{"compound": "GaP (gallium phosphide)", "system": "P vacancy neighboring substitutional N on the P site (V_P–N_P), charge state -1, C1 symmetry", "method": "PBEsol at r²SCAN's lattice", "mean distance from N to 4 Ga neighbours (for the defect's N, 64-site cell, one k-point) [Å]": 2.045}